Simulation summary

| Compound | Symmetry | Case | Theory | Remark | Result |
|---|---|---|---|---|---|
| a-In-Ga-O (cation ratio In:Ga = 1:2) | - | H atom (of a hydroxyl; nearest O at 0.975 and 2.26 Å; its O has Ga at 1.88 Å (which has 4 O), In at 2.21 Å (5 O)) at interstitial H (charge -1; as a hydroxyl; nearest metals Ga at 2.4 Å, Ga at 2.5 Å, Ga at 2.8 Å, In at 2.9 Å and In at 3.2 Å) | HSE06 on r²SCAN geometries | such values missed their lab check, which had only other elements; a learned potential made the glass; metals trap two of the electrons, and in HSE06 such forms are almost never as stable as charge +1; includes a lasting rearrangement of the glass | ²H quadrupole coupling constant C_Q 0.268 MHz; quadrupolar asymmetry 0.07 |
| gaseous SbOBr | - | name: bromooxoantimony | binary-encounter-Bethe (BEB) theory on Hartree-Fock orbitals with an ωB97M-V threshold | this method missed its lab check | maximum of the total ionization cross section σ$_{ion}$(E) for electron collisions 9.24 Å² |
| tetragonal Al$_{3}$Zr | I4/mmm, tetragonal | freestanding NW (wire axis ∥ [100], D = 0.62 nm), D0₂₃-type, 7 atoms per period along the axis, Al$_{5}$Zr$_{2}$ | r2SCAN | this method missed its lab check on elements' work functions; magnetic here, unlike the bulk, perhaps spuriously | work function Φ 3.98 eV |
| H-covered Ge(001)-2×1 | - | reaction Si2H6(g) + H* → SiH3* + SiH4(g) (exchange with a surface group; the molecule's Si atom gives one of its own H atoms to the leaving group, and takes the surface's) at a surface Sn atom next to Ge, 2.56 nm² cell | transition-state theory on ωB97M-V//r²SCAN+rVV10 | not checked against measurements | log10 r (r in s⁻¹ per free site), from the gas phase at 1 Torr and 300 °C -10.6; log10 r (r in s⁻¹ per free site), from the gas phase at 1 Torr and 400 °C -8.6; log10 r (r in s⁻¹ per free site), from the gas phase at 1 Torr and 500 °C -7.2; log k (base 10, s⁻¹) referenced to the adsorbed state, T = 300 °C -3.7; log k (base 10, s⁻¹) referenced to the adsorbed state, T = 400 °C -1.2; log k (base 10, s⁻¹) referenced to the adsorbed state, T = 500 °C 0.6 |
| orthorhombic CaNiIn$_{4}$ | Cmcm, orthorhombic | single-crystalline, specularity parameter p = 0, average over crystal orientations | r²SCAN + spin-orbit coupling + a Boltzmann size-effect model | not checked against measurements; its bulk resistivity comes from a calculation that missed its lab check | resistivity of a 5 nm wide square wire at 295 K 50.9 uOhm cm; resistivity of a 10 nm wide square wire at 295 K 33.2 uOhm cm; resistivity of a 20 nm wide square wire at 295 K 24.2 uOhm cm; resistivity of a 50 nm wide square wire at 295 K 19.0 uOhm cm |
| trigonal V$_{2}$N | P$\bar{3}$1m, trigonal | F bound to the V vacancy, F with 3 V and 1 N neighbors, incl. V vacancy formation, μ_F from HF with H$_{2}$ as product, μ_V from pure V | r2SCAN | not checked against measurements | solution energy without ZPE correction 2.93 eV; dissolution energy including zero-point vibrational energy 2.87 eV |
| MgAl$_{2}$O$_{4}$ (amorphous) | - | one Ne atom | rev-vdW-DF2 on r²SCAN+rVV10 geometries | not checked against measurements; a learned potential made the glass | E(host + gas) − E(host) − E(free gas) at the most stable site (median of 5 cells) 0.45 eV |
| uncovered Ru(0001) surface | - | reaction Pt(MeCp)Me3 → Pt(MeCp)Me2* + Me* (dissociative adsorption), cell cross-section 1.01 nm² parallel to the surface | r²SCAN+rVV10 | not checked against measurements | E$_{ads}$ before reaction (negative = bound) -1.77 eV |